Simulation summary

[DFT (r2SCAN)] TbPrO₂Te (P4/mmm) (remark: 4f moments left out): magnetization M = 0.00 μB per atom